DFT results

[PBE] AgCu2Ti2 (R3m): E_f = 0.11 eV/atom
[PBE] Sn5Si3 (P-43m): E_f = 0.14 eV/atom
[MACE-MPA-0 (machine-learned potential)] ZnCdMg2Se4 (Cm): E_f = -0.96 eV/atom
[AM05] TaHfSi (Pnma): E_f = -0.77 eV/atom
[PBE] Nb2S5 (I4/mmm): E_f = -0.51 eV/atom
[PBE] HfTiVCo9 (R3m): E_f = -0.20 eV/atom
[PBE] Al2BiYO6 (I-42m): E_f = -2.66 eV/atom
[AM05] CoNi3Ge4 (R3) (remark: doubtful: it includes the strain energy of another functional's geometry): E_f = -0.28 eV/atom